We ran G0W0@ωB97X-D3(BJ)//ωB97X-D3(BJ) on gaseous SnF4(NHMe2) (name: (dimethylamine)tetrafluorotin) (remark: not checked against measurements) and found that its E_B of occupied level 20 (numbered from the HOMO, degenerate levels grouped) is 36.0 eV.